First-principles data

When an O atom (bonded to 1 In and 2 Zn; 3.71 Å from the defect) at an O vacancy (charge 0; the missing O was bonded to 3 In and 1 Zn; nearest metals In at 1.9 Å, In at 2.2 Å, Zn at 2.5 Å, In at 2.6 Å and Ga at 3.2 Å) in a-InGaZnO (In:Ga:Zn = 4:1:1) is calculated with HSE06 on r2SCAN geometries (remark: such values missed their lab check; a learned potential made the glass), the quadrupole coupling C_Q of ¹⁷O is 4.75 MHz.

We ran r2SCAN with semicore states on an O atom (bonded to 2 In and 1 Ga at 1.87 to 2.10 Å) in a-InGaZnO (In:Ga:Zn = 1:2:1) (defect-free, quenched sample 5) (remark: such values missed their lab check; a learned potential made the glass) and found that its quadrupole coupling C_Q of ¹⁷O is 5.60 MHz.

We ran HSE06 on r2SCAN geometries on an O atom (bonded to 2 In and 2 Zn; 3.32 Å from the defect) at an O vacancy holding one H (charge -1; as H on metal; the missing O was bonded to 2 In and 2 Zn; nearest metals Zn at 1.5 Å, In at 1.7 Å, Zn at 2.1 Å, In at 2.5 Å and In at 3.5 Å) in amorphous In-Ga-Zn oxide (In:Ga:Zn = 2:1:3) (remark: such values missed their lab check; a learned potential made the glass; it may ionize in a larger cell; metals trap two of the electrons, and in HSE06 such forms are almost never as stable as charge +1; the sign means little, as η is near 1) and found that its quadrupole coupling C_Q of ¹⁷O is -1.98 MHz.

We ran LAK on r2SCAN geometries on an O atom (bonded to 4 In; to 3 In and 1 Ga without the defect; 3.02 Å from the defect) at an O vacancy (charge 0; the missing O was bonded to 3 In and 1 Ga; nearest metals In at 1.5 Å, In at 2.4 Å, Ga at 2.5 Å, In at 2.6 Å and In at 2.8 Å) in amorphous In-Ga oxide (In:Ga = 3:1) (remark: such values missed their lab check; a learned potential made the glass; it may ionize in a larger cell; includes a lasting rearrangement of the glass; the sign means little, as η is near 1) and found that its quadrupole coupling C_Q of ¹⁷O is -2.11 MHz.

We ran r2SCAN on an O atom (bonded to 1 In and 3 Zn; 3.75 Å from the defect) at interstitial H (charge +1; as a hydroxyl; nearest metals Zn at 2.4 Å, Zn at 2.4 Å, Zn at 2.6 Å, Zn at 2.6 Å and In at 2.6 Å) in amorphous In-Zn oxide (In:Zn = 1:3) (remark: such values missed their lab check; a learned potential made the glass) and found that its quadrupole coupling C_Q of ¹⁷O is 1.64 MHz and its field-gradient asymmetry η is 0.47.

We ran r2SCAN with semicore states on an O atom (bonded to 3 In and 1 Ga at 1.88 to 2.35 Å) in In-Ga-O in the amorphous phase (In:Ga at. ratio 1:1) (defect-free, quenched sample 6) (remark: such values missed their lab check; a learned potential made the glass) and found that its quadrupole coupling C_Q of ¹⁷O is 2.37 MHz.

When an O atom (bonded to 1 In, 1 Ga and 1 Zn; to 2 In, 1 Ga and 1 Zn without the defect; 3.07 Å from the defect) at an O vacancy with one H 2.7 Å away (charge -1; as H on metal; the missing O was bonded to 2 In and 1 Ga; the metals nearest to the vacant site are In at 1.5 Å, Ga at 1.7 Å, In at 2.9 Å, Zn at 3.2 Å and In at 3.3 Å) in a-InGaZnO (In:Ga:Zn = 3:1:1) is calculated with LAK on r2SCAN geometries (remark: such values missed their lab check; a learned potential made the glass; metals trap two of the electrons, and in HSE06 such forms are almost never as stable as charge +1; includes a lasting rearrangement of the glass), the quadrupole coupling C_Q of ¹⁷O is 5.46 MHz.

We ran LAK on r2SCAN geometries on an O atom (bonded to 4 In at 2.11 to 2.44 Å) in In-Ga-O in the amorphous phase (In:Ga at. ratio 2:1) (defect-free, quenched sample 8) (remark: such values missed their lab check; a learned potential made the glass) and found that its quadrupole coupling C_Q of ¹⁷O is 2.56 MHz.

We ran r2SCAN on an O atom (bonded to 5 In; to 4 In without the defect; 3.92 Å from the defect) at interstitial H (charge -1; as a hydroxyl; nearest metals In at 2.6 Å, In at 2.6 Å, In at 2.7 Å, Zn at 2.9 Å and In at 2.9 Å) in In-Zn-O in the amorphous phase (In:Zn at. ratio 5:1) (remark: such values missed their lab check; a learned potential made the glass; it may ionize in a larger cell; metals trap two of the electrons, and in HSE06 such forms are almost never as stable as charge +1; includes a lasting rearrangement of the glass) and found that its quadrupole coupling C_Q of ¹⁷O is 2.34 MHz and its field-gradient asymmetry η is 0.73.

We ran r2SCAN on an O atom (bonded to 3 Ga; 3.37 Å from the defect) at an O vacancy with one H 2.9 Å away (charge -1; as H on metal; the missing O was bonded to 2 In, 1 Ga and 1 Zn; the metals nearest to the vacant site are Ga at 1.6 Å, In at 1.9 Å, Zn at 2.3 Å, In at 2.3 Å and Zn at 3.0 Å) in a-InGaZnO (In:Ga:Zn = 2:1:1) (remark: such values missed their lab check; a learned potential made the glass; it may ionize in a larger cell; metals trap two of the electrons, and in HSE06 such forms are almost never as stable as charge +1) and found that its quadrupole coupling C_Q of ¹⁷O is 4.24 MHz and its field-gradient asymmetry η is 0.69.

We ran r2SCAN with semicore states on an O atom (bonded to 3 Ga at 1.84 to 1.98 Å) in amorphous-phase Ga$_{2}$O$_{3}$ (defect-free, quenched sample 6) (remark: such values missed their lab check; a learned potential made the glass) and found that its quadrupole coupling C_Q of ¹⁷O is 6.47 MHz.

When an O atom (bonded to 2 Ga and 1 Zn at 1.80 to 1.99 Å) in Ga-Zn-O in the amorphous phase (Ga:Zn at. ratio 2:1) (defect-free, quenched sample 5) is calculated with LAK on r2SCAN geometries (remark: such values missed their lab check; a learned potential made the glass), the quadrupole coupling C_Q of ¹⁷O is 4.87 MHz.

When an O atom (bonded to 1 In and 3 Ga; 3.33 Å from the defect) at interstitial H (charge +1; as a hydroxyl; nearest metals Zn at 2.4 Å, Ga at 2.6 Å, In at 2.7 Å, Ga at 2.9 Å and Ga at 3.3 Å) in amorphous In-Ga-Zn oxide (In:Ga:Zn = 1:4:1) is calculated with r2SCAN (remark: such values missed their lab check; a learned potential made the glass), the quadrupole coupling C_Q of ¹⁷O is -1.91 MHz and the field-gradient asymmetry η is 0.79.

When an O atom (bonded to 2 Ga and 1 Zn; 2.92 Å from the defect) at an O vacancy holding one H (charge +1; as H on metal; the missing O was bonded to 3 Ga; nearest metals Ga at 1.7 Å, Ga at 2.7 Å, Ga at 2.8 Å, Ga at 3.1 Å and Ga at 3.4 Å) in amorphous Ga-Zn oxide (Ga:Zn = 5:1) is calculated with HSE06 on r2SCAN geometries (remark: such values missed their lab check; a learned potential made the glass; the sign means little, as η is near 1), the quadrupole coupling C_Q of ¹⁷O is 5.65 MHz.

We ran LAK on r2SCAN geometries on an O atom (bonded to 1 In and 2 Zn; 3.62 Å from the defect) at an O vacancy with one H 3.1 Å away (charge -1; as H on metal; the missing O was bonded to 1 In, 1 Ga and 2 Zn; the metals nearest to the vacant site are In at 1.7 Å, In at 2.1 Å, Zn at 2.2 Å, Ga at 2.7 Å and Zn at 3.2 Å) in a-InGaZnO (In:Ga:Zn = 1:1:2) (remark: such values missed their lab check; a learned potential made the glass; metals trap two of the electrons, and in HSE06 such forms are almost never as stable as charge +1; includes a lasting rearrangement of the glass) and found that its quadrupole coupling C_Q of ¹⁷O is 4.46 MHz.

When an O atom (bonded to 2 Ga and 1 Zn at 1.82 to 2.00 Å) in Ga-Zn-O in the amorphous phase (Ga:Zn at. ratio 1:2) (defect-free, quenched sample 5) is calculated with r2SCAN with semicore states (remark: such values missed their lab check; a learned potential made the glass), the quadrupole coupling C_Q of ¹⁷O is 5.46 MHz.